Calculated properties

As on Se's site in AgPb3SiSe4Br3 in P63 was studied in r²SCAN, where its room-temperature spectral width of the acceptor emission equals 0.38 eV.
H in an interstitial position in tetragonal SnAl₂ZnN₄ in I4̄ was studied in r²SCAN (remark: may include the filling of a band), where its binding energy of an extra hydrogen atom to the host lattice equals -1.93 eV.
Within r²SCAN, monoclinic VNb₂C₂ in C2/m is found to have a shear modulus of 138 GPa and a Young's modulus of 346 GPa.
The (101̄0) surface of trigonal B₄O₃N₂ in P31m was studied in r²SCAN, where its surface energy equals 1.6 J m-2.